formula	case	theory	result
gaseous Li(OEt)	-	PBE0-D3(BJ)	Li-O bond distance, center to ligand 1.583 angstrom; q(Li) of the central atom, IAO 0.93 e; QTAIM atomic charge q(Li) at the central atom 0.91 e
gaseous Li(OH)	name: hydroxolithium	ωB97X-D3(BJ)	R_Li–O 1.579 angstrom
gaseous Li(dmae)⁺	doublet, cation of: (2-dimethylaminoethoxo)lithium	ωB97X-D3(BJ)	R_Li–O 1.937 angstrom; R_Li–N 1.997 angstrom; ∠N–Li–O 90 °
gaseous Li(dmap)	dmap: 1-dimethylamino-2-propoxo	PBE0-D3(BJ)	Li-O bond distance, center to ligand 1.695 angstrom; Li-N bond distance, center to ligand 2.028 angstrom; q(Li) of the central atom, IAO 0.87 e; QTAIM atomic charge q(Li) at the central atom 0.90 e